Computed values

At the r²SCAN level, Nb on the Si site (Nb_Si) in pyrochlore indium pyrosilicate (1/8 substitution) shows a lattice constant a of 9.571 Å, a mean distance from the doped site to its 6 nearest neighbours of 1.975 Å and a change in volume per atom of 4.448 %.
At the r²SCAN+SOC level, the (11-20) surface of PdAuIn in R-3m (6.6 Å film) (remark: doubtful: it includes the strain energy of another functional's geometry) shows a surface energy of 0.9 J/m².
At the GGA-PBEsol level, Au1 Rb1 Se1 in Cmcm, orthorhombic shows a theoretical band gap of 1.7 eV.
According to HISS, B2 Cl1 F9 Ni2 in P1, triclinic (middle one of the dopant pairs) (remark: not the ground state) has a theoretical widest gap near the Fermi level of 5.720 eV, a theoretical gap between filled and empty levels of 5.720 eV, a net spin moment of the cell of 8 μB and a largest spin moment on one atom of 1.821 μB.
At the r²SCAN level, a neutral vacancy on the Hf sublattice (V_Hf) in ordered Hf0.5Ti1.5C in P-3m1, trigonal (36 atoms/cell) shows a density of states within about 0.4 eV of the Fermi level of 0.741 states/eV per atom.
At the PET-OMAD-S (machine-learned potential) level, Cd1 Li2 Si1 Te4 in I-42m, tetragonal shows a formation energy of -0.5 eV per atom.
According to r²SCAN, Pb on the Fe site (Pb_Fe) in Fe1 La2 Li1 O6 in R-3, rhombohedral (1/4 substitution) (remark: not the ground state; doubtful) has a theoretical widest gap near the Fermi level of 1.231 eV.
At the r²SCAN+D3(BJ) level, a sheet of W2SnS4Se2 in Cm (1 layer) shows a mean distance to the nearest neighbour of 2.463 Å, a height between the outermost atoms of 3.450 Å, a lattice constant a of 3.331 Å and a lattice constant b of 17.85 Å.